[DD-PBE0 on HSE06 geometries] monoclinic HfO2 (space group P21/c), La on Hf's site next to Lu on Hf's site, charge -1, spin 1/2, about C1 symmetry, nucleus: Lu with 7 O at 2.13 to 2.47 Å, part of the defect, 2.14 Å from the atom with the most spin (remark: this charge is never the stable one): spin density integrated over the atom's Voronoi cell = -0.004 electrons